BEEF-vdW on rev-vdW-DF2 geometries predicts that an ordered monolayer of the phosphonic acid C2H7O3P (R-PO(OH)2 → RPO3H* + ½ H2, R = ethyl) on bare Ir(111) (4.49 molecules per nm², 2 per cell) (remark: not checked against measurements; a thicker slab probably binds a little more strongly) has an energy change per molecule on reaction of the gas with the uncoated surface (negative if energy is released) of -0.84 eV.
optB88-vdW on rev-vdW-DF2 geometries predicts that an ordered monolayer of the thiol C6H5F9S (R-SH → RS* + H*, R = 1H,1H,2H,2H-perfluorohexyl, H* on a surface anion) on bare GaN(10-10) surface (3.04 molecules per nm², 1 per cell) (remark: not checked against measurements) has an energy change per molecule on reaction of the gas with the uncoated surface (negative if energy is released) of -3.45 eV.
r2SCAN+rVV10 on rev-vdW-DF2 geometries gives an ordered monolayer of the carboxylic acid C7H6O2 (R-COOH → RCOO* + ½ H2, R = phenyl) on uncoated θ-TaN(0001) whose outermost layer is Ta (3.36 molecules per nm², 1 per cell) (remark: not checked against measurements; the uncoated surface has a lower, rebuilt form; a carboxylate has bent over, and binds through its carbon too) an energy change per molecule on reaction of the gas with the uncoated surface (negative if energy is released) of -3.92 eV.
BEEF-vdW on rev-vdW-DF2 geometries predicts that an ordered monolayer of the alkyne C8H6 (R-C≡CH → RCC* + ½ H2, R = phenyl) on bare Pt(111) substrate (3.75 molecules per nm², 1 per cell) (remark: not checked against measurements) has an energy change per molecule on reaction of the gas with the uncoated surface (negative if energy is released) of -1.15 eV and a φ (uncoated substrate) of 5.92 eV.